When monoclinic Cr4Ge3 (No. 12) is calculated with r²SCAN, the volume per atom is 15.9 Å³/atom.
When monoclinic InB (No. 12) is calculated with r²SCAN, the volume per atom is 17.5 Å³/atom.